First-principles data

Within PBE0, the (Mg_Si–Ge_Si) defect complex in beta-Si3N4 is found to have an acceptor ionization energy (0/−1) of 1.03 eV. Within r²SCAN with HSE06 band edges, the point defect Zr_Hf in Hf2(CN2)N2 (P-3m1, No. 164) (remark: further charges may be stable) is found to have a (+2/0) CTL above the VBM of 0.03 eV and a (+2/0) CTL below the CBM of 3.52 eV. Within r²SCAN with HSE06 band edges, the point defect In_Cd in CdSiP2 chalcopyrite is found to have a (+1/0) CTL above the VBM of 1.98 eV and a donor ionization energy (+1/0) of 0.03 eV. Within DFT-HSE06, the point defect Vac_Mg in SrMg3SiN4 (I41/a, No. 88) (16f lattice site located at 0.02, 0.41, 0.56) is found to have a (−1/−2) CTL above the VBM of 0.98 eV and a (−1/−2) CTL below the CBM of 2.78 eV.